Computed values

Formula	Space group	Case	Method	Result
Pt<sub>3</sub>Al	#127	Na substitutional on Al, 1 in 8	r2SCAN meta-GGA	electronic DOS in a window of about ±0.4 eV centered on the Fermi energy 0.603 states/eV per atom
ordered InAs<sub>0.5</sub>Sb<sub>0.5</sub>	#129	N substitutional on As, 1 in 8	DFT (PBEsol)	electronic DOS in a window of about ±0.4 eV centered on the Fermi energy 0.377 states/eV per atom
Ag<sub>3</sub>In	#12	Ge substitutional on In, 1 in 8	r²SCAN+SOC	electronic DOS in a window of about ±0.4 eV centered on the Fermi energy 0.299 states/eV per atom
Ti<sub>2</sub>V<sub>11</sub>	#166	neutral vanadium vacancy (16-fold site), 52-atom cell	vdW-DF3-opt1	electronic DOS in a window of about ±0.4 eV centered on the Fermi energy 1.379 states/eV per atom
Pd<sub>5</sub>Zn<sub>6</sub>	#12	-	SOGGA	electronic DOS in a window of about ±0.4 eV centered on the Fermi energy 0.314 states/eV per atom
ordered W<sub>0.75</sub>Mo<sub>0.25</sub>Ge<sub>0.5</sub>Si<sub>1.5</sub>	#12	-	SOGGA	electronic DOS in a window of about ±0.4 eV centered on the Fermi energy 0.154 states/eV per atom
Ir5Rh3	P4/mmm	-	HSE06 hybrid DFT	electronic DOS in a window of about ±0.4 eV centered on the Fermi energy 0.797 states/eV per atom
Sc<sub>10</sub>Sb<sub>3</sub>Te<sub>3</sub>	#189	-	optB88-vdW	electronic DOS in a window of about ±0.4 eV centered on the Fermi energy 0.852 states/eV per atom
TiMo	#221	-	AM05	electronic DOS in a window of about ±0.4 eV centered on the Fermi energy 1.470 states/eV per atom; ΔE<sub>mix</sub> vs. Im-3m Mo and Im-3m Ti -81.36 meV per atom
MgLa2Pt3Zn4	P-4m2	neutral Zn interstitial, 30-atom cell	r2SCAN meta-GGA	electronic DOS in a window of about ±0.4 eV centered on the Fermi energy 0.487 states/eV per atom
Mn<sub>6</sub>Fe<sub>6</sub>Pt<sub>2</sub>CoNi	#107	-	r2SCAN meta-GGA	electronic DOS in a window of about ±0.4 eV centered on the Fermi energy 0.690 states/eV per atom; near-E<sub>F</sub> spin polarization -56.28 %; maximum local spin moment 3.718 μB; ΔH<sub>mix</sub> relative to Mn<sub>3</sub>Fe<sub>3</sub>PtNi (P4mm) and Mn<sub>3</sub>Fe<sub>3</sub>PtCo (P4mm) 1.183 meV per atom
La<sub>2</sub>InGe<sub>2</sub>	#127	-	r2SCAN meta-GGA	electronic DOS in a window of about ±0.4 eV centered on the Fermi energy 0.440 states/eV per atom